Simulation summary

At the r²SCAN+rVV10 level, AlMe3 adsorbed on α-cristobalite SiO2(101) with 4.9 OCH3 per nm² (non-dissociative adsorption, θ = 0.61 nm⁻²) (remark: not checked against measurements; counts from the monomer, though the vapour can be largely dimers; at best metastable, as a reacted form is lower in r2SCAN+rVV10) shows a binding energy to the surface (negative if bound) of -1.06 eV.
At the harmonic transition-state theory on rev-vdW-DF2 level, the reaction of Si2H6* with F* to form SiH3SiH2* and HF* on Si-terminated C49-TiSi2(021) (cell with a < c < b) (remark: this method missed its lab check on barriers; a lower path, on which other bonds change too, may exist) shows a log10(k_f/s⁻¹) at 200 °C, per site at unit coverages of -1.0, a log10(k_f/s⁻¹) at 300 °C, per site at unit coverages of 1.5, a log10(k_f/s⁻¹) at 400 °C, per site at unit coverages of 3.2 and a base-10 logarithm of the per-site reverse rate constant in s⁻¹ at 300 °C and unit coverages of 4.4.